Crystal; Space group; Case; Functional; Remark; Result
AlN(10-10) slab with a single H adsorbed on every top-layer N and a single OH on every top-layer Al; -; band of the symmetric Mo-O stretch of O bonded to Mo (one mode per cell) at the reacting site after the step O-H* + MoO2Cl2 → O-MoO2Cl* + HCl, 0.9 nm² cell; PBEsol; "not checked against measurements; the product may have lower forms"; IR intensity per cell with the field normal to the surface 0.8 km/mol
wurtzite ZnO; P63mc; Te on O's site, net spin 1 μB at charge +1 and 0 μB at charge 0; HSE06; -; "configuration-coordinate difference ΔQ between the q = +1 and q = 0 equilibrium geometries 2.64 amu^½ Å; maximum displacement of any atom between the q = +1 and q = 0 geometries 0.20 Å"
sapphire (Al₂O₃); -; magnesium–carbon complex (Mg_{Al}–C_{O}), charge 0, spin 1/2, about C1 symmetry, nucleus: O with 4 Al at 1.83 to 1.98 Å, 2.5 Å from the atom with the most spin; PBEsol on HSE06 geometries; -; "¹⁷O Fermi contact term -19.4 MHz; ¹⁷O anisotropic HFCC A_aniso (A∥ = A_iso + 2A_aniso) -10.9 MHz; ¹⁷O NQCC 2.30 MHz; Voronoi spin population of the atom 0.066 electrons"
reaction Rh(EtCp)(cod)* + O* → Rh(cyclo[CH2CH2CHCHCH2CHCHCH])(EtCp)* + OH* on Rh(211) precovered with 7.9 O per nm²; -; 1.78 nm² cell, cod: 1,5-cyclooctadiene; harmonic transition-state theory on rev-vdW-DF2; "this method missed its lab check on clean surfaces' barriers; the layer rearranges into a higher form than its reference, and a lower one may exist; may be too fast, as any rise to the separated fragments isn't counted"; "lg(kf/s⁻¹) at 200 °C, site-normalised, unit coverages 0.8; lg(kf/s⁻¹) at 300 °C, site-normalised, unit coverages 2.8; lg(kf/s⁻¹) at 400 °C, site-normalised, unit coverages 4.2"
MgO; Fm-3m, cubic; sulfur on the oxygen site (S_{O}), charge +3, spin 1/2, about C1 symmetry, nucleus: O with 6 Mg at 2.07 to 2.14 Å, 5.51 Å from the atom with the most spin; r2SCAN on HSE06 geometries; "this charge is never the stable one; in a test radical the isotropic part was over 25% off the all-electron value"; "¹⁷O Fermi contact term -3.55 MHz; ¹⁷O anisotropic HFCC A_aniso (A∥ = A_iso + 2A_aniso) -4.66 MHz"
amorphous In-Ga-Zn oxide (In:Ga:Zn = 3:1:2); -; "Zn atom (bonded to 4 O; 3.24 Å from the defect) at interstitial H (charge +1; as a hydroxyl; nearest metals Zn at 2.4 Å, In at 2.5 Å, Zn at 2.7 Å, In at 2.8 Å and Ga at 2.8 Å)"; r²SCAN; "not checked against measurements; a learned potential made the glass; without the cell's charged background, about 0.2 eV higher per unit of positive charge; with the core hole its sign may differ"; "initial-state Zn 1s core-level binding energy shift relative to the Zn average in the defect-free film 0.39 eV; ΔEB(Zn 1s, initial state) with respect to the same site in the defect-free cell 0.04 eV"
monoclinic HfO2; P21/c; La on Hf's site next to Lu on Hf's site, charge -1, spin 1/2, about C1 symmetry, nucleus: Hf with 7 O at 2.03 to 2.30 Å, 3.97 Å from the atom with the most spin; PBEsol on HSE06 geometries; "this charge is never the stable one; the isotropic part lacks core polarization"; "isotropic hyperfine coupling constant of ¹⁷⁷Hf 3.27 MHz; axial part (A∥ − A_iso)/2 of the ¹⁷⁷Hf hyperfine tensor 3.37 MHz"
hafnon (HfSiO₄); -; hydrogen–titanium complex (Hᵢ–Ti_{Hf}), charge 0, spin 1/2, about C1 symmetry, nucleus: Ti with 8 O at 2.03 to 2.33 Å, part of the defect and with the most spin; HSE06; "transition-metal guests' couplings missed their lab check; the orbital term is left out, and may be large"; dipolar hyperfine constant T for ⁴⁷Ti (A∥ = a_iso + 2T) 18.7 MHz
fcc Cu Σ27(115)[1-10] symmetric tilt grain boundary with a solute F atom; -; one solute atom per 1.00 nm²; PBEsol; only its sign in r2SCAN was checked against measurements; free-surface minus interface segregation energy per solute atom (Rice-Wang, negative = embrittling), with the most stable site on either fracture surface -2.56 eV
tetragonal SrTiO₃; I4/mcm, tetragonal; cobalt on the titanium site (Co_{Ti}), charge 0, spin 1/2, about C1 symmetry, nucleus: O with 1 Co at 1.91 Å, 1 Ti at 1.98 Å and 4 Sr at 2.66 to 2.77 Å, 1.91 Å from the atom with the most spin; r2SCAN on HSE06 geometries; "some of the distortion may be the host's own; in a test radical the isotropic part was over 25% off the all-electron value"; "¹⁷O Fermi contact term 1.98 MHz; ¹⁷O anisotropic HFCC A_aniso (A∥ = A_iso + 2A_aniso) 4.97 MHz"
clean (110) face of SnO₂ in the rutile structure; -; "C atom (in C3H9Si; bonded to 3 H and Si; C-Si 1.85 Å; one of 2 alike) of reacted SiMe3Cl (split into C3H9Si (on O) and Cl (on Sn)), coverage 0.78 per nm²"; PBEsol ΔSCF on r2SCAN+rVV10 geometries; "its lab check passed, but had no case like this; other products may be lower"; C 1s BE (vs. E_vac of the adsorbate-free surface, one-point calibration to experiment) 289.43 eV
non-crystalline In-Zn oxide of metal composition In:Zn = 5:1; -; "O atom (bonded to 3 In; 3.61 Å from the defect) at interstitial H (charge +1; as a hydroxyl; nearest metals Zn at 2.3 Å, Zn at 2.3 Å, In at 2.5 Å, In at 2.6 Å and In at 2.7 Å)"; LAK on r2SCAN geometries; "such values missed their lab check; a learned potential made the glass"; oxygen-17 quadrupolar coupling C_Q 4.48 MHz
amorphous In-Ga oxide (In:Ga = 1:5); -; "Ga atom (with a share of the trapped electrons; neighbours O at 1.92, 1.95 and 1.96 Å; H at 2.03 Å; nearest metal Ga at 2.38 Å; 1.36 Å from the defect) at an O vacancy holding one H (charge -1; as H on metal; the missing O was bonded to 3 Ga; nearest metals Ga at 1.4 Å, Ga at 1.9 Å, Ga at 2.0 Å, Ga at 3.2 Å and Ga at 3.5 Å)"; r2SCAN ΔSCF; "not checked against measurements; a learned potential made the glass; metals trap two of the electrons, and in HSE06 such forms are almost never as stable as charge +1; without the cell's charged background, about 0.2 eV higher per unit of positive charge"; ΔBE(Ga 2p) relative to the Ga mean in the defect-free film -0.30 eV
α-cristobalite SiO₂(101) with 4.9 F atoms per nm²; -; ligand transfer F* + Htfac → tfac* + HF (tfac = trifluoroacetylacetonate), which hands tfac to a top Si atom (originally bonded to 3 O and 1 F), 1.63 nm² cell; r2SCAN+rVV10; -; "ZPE correction to the activation energy from the adsorbed state -0.07 eV; ΔZPE of the transition state relative to the separated reactants -0.05 eV; zero-point energy change upon adsorption prior to reaction 0.03 eV"
hydroxylated monoclinic ZrO₂(-111), with 2.3 terminal OH, 2.3 bridging OH and 2.3 H₂O per nm²; -; "reaction O-H* + Si2Cl6 → O-Si(SiCl3)Cl2* + HCl (first ligand exchange; SiCl3 = trichlorosilyl), 1.33 nm² cell"; rev-vdW-DF2//r2SCAN+rVV10; "r2SCAN+rVV10 missed its lab check on barriers; a higher saddle may lie on the way; other bonds change too; the saddle covers only a later part of the step; the saddle covers only part of the step"; reverse activation energy relative to the adsorbed products 0.05 eV
4H-SiC; -; defect pair of a carbon vacancy and vanadium on the silicon site, in its lowest form at each charge; HSE06; not checked against measurements; "E_f(strained) − E_f(unstrained) for q = +1 at EF = E_VBM, hydrostatic ΔV/V0 = -1.5% 0 meV; E_f(strained) − E_f(unstrained) for q = +1 at EF = E_VBM, hydrostatic ΔV/V0 = +1.5% -13 meV; ΔE_form (-2% biaxial strain, (001) plane, q = +1, EF at VBM) 50 meV; ΔE_form (+2% biaxial strain, (001) plane, q = +1, EF at VBM) -51 meV; strain-induced shift in formation energy for the lowest-energy defect orientation, uniaxial stress along [100], -1% strain, q = +1, EF = E_VBM 66 meV; strain-induced shift in formation energy for the lowest-energy defect orientation, uniaxial stress along [100], +1% strain, q = +1, EF = E_VBM 12 meV"
amorphous Ga-Zn oxide (Ga:Zn = 2:1); -; Ga atom (bonded to 4 O at 1.78 to 1.92 Å), defect-free, quenched sample 4; r2SCAN with semicore states; "such values missed their lab check; a learned potential made the glass"; gallium-71 quadrupolar coupling C_Q 19.2 MHz
the gas-phase ligand exchange MoCl4 + GeH4 → MoHCl3 + GeH3Cl; -; -; transition-state theory with Eckart tunneling on PBE0-D3(BJ)//ωB97X-D3(BJ); not checked against measurements; "log₁₀[k∞(100 °C)/(cm³ molec⁻¹ s⁻¹)] -27.1; log₁₀[k∞(200 °C)/(cm³ molec⁻¹ s⁻¹)] -24.1; log₁₀[k∞(300 °C)/(cm³ molec⁻¹ s⁻¹)] -22.1; log₁₀[k∞(400 °C)/(cm³ molec⁻¹ s⁻¹)] -20.6"
fluorinated In₂O₃(111) surface of the bixbyite phase at a F coverage of 3.4 nm⁻²; -; reaction In(NH2)2* + F* + NH3(g) → In(NH2)3* + HF(g) at a top In atom (originally bonded to 3 O and 3 F), 1.78 nm² cell; HSE06-D3(BJ)//r2SCAN+rVV10; not checked against measurements; ΔE_uptake of the ligand 0.74 eV
GaSb; F-43m, cubic; Ga recoil, bonded to 4 Sb, 144-atom cell at 0 K, kicked along [-1 0.15 0.55], 46° from pointing at a bonded neighbour, on a line that passes 1.2 Å from the Sb atom 4.9 Å ahead, one trajectory after a recoil of 24.8 eV; r2SCAN molecular dynamics; -; "time at which the potential energy reaches its maximum 246.4 fs; recoil atom displacement at peak potential energy 3.12 Å; Ga–Ga distance of closest approach in the simulation cell 2.12 Å; minimum Ga–Sb pair separation r_min attained in the simulation box 1.74 Å; Sb–Sb distance of closest approach in the simulation cell 2.47 Å"
HfO₂ in the tetragonal P42/nmc structure with Y replacing 12.5% of the cations, charge-balanced by vacancies on 3.12% of the O sites; -; clamped to the polar phase's (111) plane at 0% biaxial strain, in its own lowest orientation, one quasi-random Hf28Y4O62 cell; r²SCAN; "the same calculation in r2SCAN+rVV10 missed its lab check; the tetragonal cell is distorted, and is tetragonal only on average"; energy relative to the polar orthorhombic Pca2_1 film 0.2 meV per formula unit
bare TiSi₂ (001) substrate (C54 phase); -; "surface Ti atom (bonded to 8 Si, and to N of the adsorbate; 0.1 Å above the adsorbate-free surface's top heavy atom; one of 2 alike) beside intact adsorbed Sn(NMe2)4, coverage 0.64 per nm²"; RPBE ΔSCF on r2SCAN+rVV10 geometries; "its lab check passed, but had no case like this; the thin slab distorts; the surface is metastable, as it has a lower form; partly dissociated, with a bond stretched by over 18%; its calibration, in a metal, may not carry over; at best metastable, as a reacted form is lower"; EB(Ti 2p3/2) (EF = 0, calibrated to one experimental line) 454.23 eV
GaN; P6₃mc, hexagonal; ordered alloy with Si substituting for 1 of 8 Ga atoms, wurtzite structure, neutral Ga7SiN8 cell of symmetry P3m1, in tension along [0001], other stresses relaxed; r²SCAN; -; "volume strain εV in tension at ε = 12.5% 8.0 %; volume strain εV in tension at ε = 13.1% 8.5 %; volume strain εV in tension at ε = 13.8% 9.1 %; volume strain εV in tension at ε = 15% 10.4 %"
orthorhombic Hf₀.₅Zr₀.₅O₂ capacitor with TiN(111) electrodes; -; "N atom (bonded to 3 Ti at 2.13 to 2.16 Å and 2 Zr at 2.17 to 2.28 Å; 2.9 Å from the defect's centre; 1.3 Å outside the electrode's outer plane that the polarization points towards) at F on O's site (1.1 Å outside the electrode's outer plane that the polarization points towards) in a stack"; PBEsol ΔSCF on r2SCAN geometries; "atoms' shifts narrowly missed their lab check; one small model of the interface; includes a wider rearrangement of the stack; atoms move off their sites; the stack's own moments are left out"; "N 1s core-electron binding energy (CEBE) from the Fermi level, with one-line calibration to experiment 397.10 eV; ΔEB(N 1s) relative to the electrode-interior average without the defect -0.21 eV; initial-state N 1s CLS vs. the mean electrode-interior line without the defect -0.25 eV; screening contribution to the N 1s binding-energy shift, referenced to the average inside the electrode of the defect-free stack 0.04 eV"